The reaction hexyne → C6H10(CH3)* (in which the surface's Si-C bond parts, with what it took from the surface in brackets; hexyne = 3-hexyne) on model SiOCH: methylated a-SiO2, 2.8 Si-CH3 nm⁻², 1.4 OH nm⁻² (1.45 nm² slab cell, gas phase at 10 Pa) was studied in transition-state theory on rev-vdW-DF2//r2SCAN+rVV10 (remark: this method missed its lab check on sticking probabilities; one patch of a glass that a learned potential made; the slab may have a lower form; with estimated vibrations), where its log10 of the rate constant of the reaction from the adsorbed state in s⁻¹ (250 °C) equals -21.5.